Computed values

hybrid DFT (HSE06) predicts that a titanium substitutional on copper in 3R-AlCuO<sub>2</sub> (1 in 13) has a lattice constant a of 2.858 Å, a lattice constant c of 17.05 Å, a mean distance from the doped site to its 2 nearest neighbours of 1.951 Å and a change in volume per atom of 0.869 %. HSE06+BSE predicts that triclinic Zn<sub>3</sub>As<sub>2</sub>O<sub>8</sub> [#2] has a reflectance at 589 nm of 9.663 % and a refractive index at 589 nm of 1.902.